Sr4Fe3HfO12 [R-3, no. 148]; r2SCAN+U; volume 12.1 Å³ per atom
Li3(CN2)(N3) [Cmcm, no. 63]; r2SCAN; volume 11.3 Å³ per atom